With r²SCAN+rVV10, we obtain for the reaction O-H* + HfCp(NMe2)3 → O-Hf(C5H5)(NMe2)2* + HNMe2 (first ligand exchange) on OH-terminated amorphous InGaZnO$_{4}$ (6.9 OH nm⁻²) (1.16 nm² cell) (remark: one patch of a glass that a learned potential made) a final-state Hf–O bond length (new bond) of 1.93 Å.